{"formula": "SnSiGe2O8", "sg": "P2", "xc": "PBEsol", "average volume per atom [Å³ per atom]": 9.5}
{"formula": "SnZnSSe", "sg": "R3m", "case": "neutral Se vacancy, 28-atom cell, from the pure elements", "xc": "LDA", "remark": "doubtful: it includes the strain energy of another functional's geometry", "formation enthalpy [eV]": 2.08}